Calculated properties

| compound | symmetry | case | theory | remark | result |
|---|---|---|---|---|---|
| Ga5As3Se3 | Pmm2 | Ge_As (site 1 of 2), site fraction 1/12 | DFT-r2SCAN | - | unit cell dimension a 3.927 Å; b lattice parameter 11.86 Å; c 5.685 Å; ⟨dNN⟩ (dopant site, 4-fold coordination) 2.397 Å; change in average atomic volume 0.141 % |
| bismuth indate | Pnma | - | DFT-HSE06 | - | theoretical largest energy gap near the Fermi level 3.654 eV; theoretical HOMO-LUMO energy gap ΔEHL 3.654 eV |
| BaSrSn2Se4 | P2/m | Bi substituting for Sn (site 1 of 2), 1 in 8 | DFT-PBEsol | - | unit cell dimension a 7.702 Å; b lattice parameter 4.387 Å; c 7.513 Å; ⟨dNN⟩ (dopant site, 6-fold coordination) 3.073 Å; change in average atomic volume 0.357 % |
| Mo6C2AsP | Amm2 | - | DFT-HSE06 | - | DOS within ~0.4 eV of EF 0.531 states/eV per atom |
| Mn2Fe2Co | I4/mmm | neutral Co_Fe, vs. pure elements, 25 atoms/cell | SevenNet-l3i5 (machine-learned potential) | doubtful: it relaxed to a cell whose proportions differ from the given one's by over 8% | formation enthalpy 0.34 eV |
| Pt2Te2Se3S5 | P1 | - | AK13 | doubtful | electron effective mass m* 0.56 mₑ |
| Cd4ZnSe2S3 | P1 | - | DFT-PBEsol | - | formation enthalpy -0.62 eV per atom |
| HfWO4 | - | film with its surfaces parallel to the (100) planes, film thickness ca. 10 Å, Miller indices {110} referred to the underlying tetragonal lattice | DFT-r2SCAN | - | DOS within ~0.2 eV of EF 0.463 states/eV per atom |